formula; space group; case; observed; method; result
Fe5Si3; I4/mcm; no spin; Fe5Si3 (P63/mcm): density = 6.474 g/cm³ (X-ray); r2SCAN; "ρ 7.16 g/cm^3; E_coh per atom 4.62 eV/atom; N(EF) 1.043 per eV per atom"
rhombohedral Ca4Ir3NiO14; R-3m; -; -; HSE06; calculated bandgap energy 0.0 eV
In2WO3; P-1; -; -; HSE06; net spin moment 0.0 μB/atom
triclinic In2Ni2O5; P-1; -; -; r2SCAN+U; mean atomic volume 12 Å³/atom
monoclinic BBeH2O5Y; P2_1; -; -; r2SCAN+rVV10; "modulus of elasticity in shear 70 GPa; Young's modulus (Y) 165 GPa"
CsCl-type MnV; -; -; -; r2SCAN; "max. atomic moment 2.62 μ_B; magnetization 0.10 T; absolute spin polarisation at the Fermi level 6 %"
rhombohedral GaMn4V3; R3; -; -; r2SCAN; net spin moment 0.7 μB/atom
tetragonal Cr4Fe2Mn; I4/mmm; double counting: fixed, bands: r2scan, kelvin: 600; -; r2SCAN+DMFT at 600 K with a fixed double counting, paramagnetic; "DMFT gap in the paramagnetic phase 0.0 eV; maximum persistent local moment μ_loc (one Cartesian component, paramagnetic DMFT) 1.36 μ_B; largest equal-time local moment ⟨m_z²⟩^(1/2) from dynamical mean-field theory (DMFT) 2.31 μ_B"
InTi2S4; Fd-3m; -; -; r2SCAN; net spin moment 0.0 μB/atom
Ta2MoO7; C2/c; -; -; r2SCAN+U+rVV10; calculated bandgap energy 0.7 eV
LiMgZnCoMn2O8; Pmn21; -; -; r2SCAN+U; "ρ 4.77 g/cm^3; energy above the convex hull of competing phases 11 meV per atom"
monoclinic CrF7O2Tc2; C2/c; -; -; r2SCAN+U; "modulus of elasticity in shear 43 GPa; Young's modulus (Y) 95 GPa"